formula & symmetry & functional & calculated density [g/cm^3] & formation energy ΔEcp relative to the most competing phases [meV atom⁻¹] & atomization energy per atom [eV per atom] & DOS at EF [per eV per atom] \\
\hline
LuPd2Si & #62 & r2SCAN & 10.23 & -34 & 5.29 & 0.30 \\